DFT results

Within PET-OMat-S+D3(BJ) (machine-learned potential), tetragonal Ga₄AsPSb₂ (#115) (m/n superlattice, m = 2, n = 2) is found to have a volume of 25.1 Å^3/atom.